Simulation summary

crystal; system; functional; remark; equilibrium trap charge state with EF at Ev of a-HfO2 [e]; stable defect charge for the Fermi level at the bottom of the conduction band of amorphous HfO2 [e]
oxygen vacancy with 2 adjacent Hf replaced by 2 La near the interface between amorphous HfO2 and amorphous SiO2; 1.2 Å deep in a-HfO2, measured from interface 1; r2SCAN meta-GGA; "one site in one model; shallow levels aren't counted; a nearby site is lower; a lower state of another sort isn't counted"; 0.00; -1